We ran PET-OMat-S (machine-learned potential) on Fe5Ni (P-6m2, hexagonal) and found that its formation enthalpy is 0.05 eV per atom.

When TiVWGe6 (P2, monoclinic) is calculated with MACE-MPA-0 (machine-learned potential) (remark: without LO-TO splitting), the highest phonon wavenumber at q = 0 (without LO–TO splitting) is 292 cm⁻¹.

We ran SevenNet-0+D3(BJ) (machine-learned potential) on Mg2Cd2Se3Te (P3m1, trigonal) (under biaxial strain of +3.6% in the (0001) plane) and found that its E_strain is 15.50 meV atom⁻¹ and its half-trace of the in-plane stress tensor (compression negative) is 2.263 GPa.

When NiRu2Zn (P4/mmm, tetragonal) is calculated with r²SCAN, the electronic density of states near the Fermi level (within about 0.2 eV) is 1.227 states/eV per atom and the mean Fermi speed is 3.223 10⁵ m/s.

We ran LDA on MgCd2HgO4 (R3m, rhombohedral) and found that its volume per atom is 15.0 Å³ per atom.

When W2S3Te (P-3m1, trigonal) (P3m1 chemical order, 5% hetero-pairs) is calculated with PET-MAD-S 1.6+D3(BJ) (machine-learned potential), the volume per atom is 19.6 Å³ per atom.

We ran AM05 on NbZr2MoB8 (Pmmm, orthorhombic) and found that its electronic density of states near the Fermi level (within about 0.4 eV) is 0.291 states/eV per atom.

We ran PBE on pyrite RuS2 (Pa-3, cubic) (same cell size and shape as NiS2) and found that its calculated minimum direct band gap is 0.792 eV. In experiments on unstrained RuS2 (Pa-3), the smallest direct gap is 1.85 eV.

We ran LDA (VWN) on MnCoPtNi5 (Immm, orthorhombic) and found that its net spin moment is 1.04 Bohr magnetons per atom.

When CuPt-ordered InAlP2 is calculated with PBE+D3, the formation enthalpy is -0.42 eV per atom.

We ran PBEsol on PrAu2Al2 (P4/nmm, tetragonal) (+1.5% (110) biaxial strain, out-of-plane dimension fixed) and found that its calculated band gap is 0.00 eV.

When HfMo3N4 (C2/m, monoclinic) is calculated with MACE-MPA-0 (machine-learned potential) (remark: without LO-TO splitting), the highest phonon wavenumber at q = 0 (without LO–TO splitting) is 577 cm⁻¹.

We ran PBE+U on Cd2NiGaO5 (Ima2, orthorhombic) and found that its largest local magnetic moment (spin contribution) is 1.540 μB.

When Ge2SiC (P-4m2, tetragonal) (under biaxial strain of -1% in the (001) plane) is calculated with revPBE+D3(BJ), the volume per atom is 16.0 Å³ per atom.

We ran r²SCAN on Na2FeC2O6 (R-3, rhombohedral) and found that its largest local magnetic moment (spin contribution) is 3.660 μB.

When Hf3TiN4 (Pm-3m) (+1.5% biaxial strain in the (001) plane) is calculated with r²SCAN, the calculated band gap is 0.00 eV.